BLYP predicts that Nb2CrSe4 (space group C2/m) (-1% uniaxial strain along [100]) (remark: doubtful) has a calculated band-gap energy of 0.00 eV.
HSE06@PBE predicts that Pb6HgZnS8 (space group P2/m) (on the lattice of Pb6HgZnSe8) has a calculated band-gap energy of 1.48 eV.
PBEsol predicts that spinel zinc gallium oxide has a calculated band-gap energy of 2.50 eV.
PBE predicts that CsYZr2O6 (space group P4/mmm) (on the lattice of CsYTi2O6) has a calculated band-gap energy of 2.54 eV.
In the lab, CdO (phase not stated) shows a band gap of 0.84 eV (100 K, indirect, thermoreflectance). PBE0 predicts that zinc blende cadmium monoxide has a calculated band-gap energy of 1.65 eV.
PBE0@PBE gives PbSnCl4 (space group R-3m) a calculated band-gap energy of 4.67 eV.
HSE06@PBE predicts that MgHfO3 (space group Cmce) has a calculated band-gap energy of 4.87 eV.
PBEsol gives BaCuTiO4 (space group I4mm) (at 4 GPa) a calculated band-gap energy of 0.00 eV.